Calculated properties

the isolated neutral Be–Ne diatomic system (lowest electronic state found, classical scattering by the repulsive part of the potential, by centre-of-mass energy) was studied in scalar-relativistic LDA (remark: not checked against measurements), where its transport cross-section σ_tr at E = 100 eV equals 1.23 Å², its transport cross-section σ_tr at E = 300 eV equals 0.601 Å², its transport cross-section σ_tr at E = 1000 eV equals 0.198 Å² and its transport cross-section σ_tr at E = 3000 eV equals 0.0626 Å².

Ni/Si-terminated NiSi(010) with one Ni atom 5.0 Å below the surface replaced by B (axes b < a < c) was studied in BEEF-vdW on rescaled rev-vdW-DF2 geometries (remark: the same calculation in rev-vdW-DF2 missed its lab check on pure metals), where its reaction energy for substituting B for Ni, consuming BH3(g) and releasing 3/2 H2(g) and ferromagnetic Ni(s) equals 1.95 eV.